Simulation summary

| Compound | Symmetry | Theory | Result |
|---|---|---|---|
| ZnPSeS2 | C2/m | r²SCAN+rVV10 | vibrational free energy F_vib at T = 50 K 42 meV/atom; vibrational free energy F_vib at T = 100 K 38 meV/atom; vibrational free energy F_vib at T = 200 K 21 meV/atom; vibrational free energy F_vib at T = 298 K -6 meV/atom; vibrational free energy F_vib at T = 600 K -129 meV/atom; vibrational free energy F_vib at T = 1000 K -350 meV/atom |
| xilingolite (Pb3Bi2S6) | - | r²SCAN+rVV10 | averaged Pb self-IFC 58 N/m; averaged Bi self-IFC 94 N/m; averaged S self-IFC 70 N/m |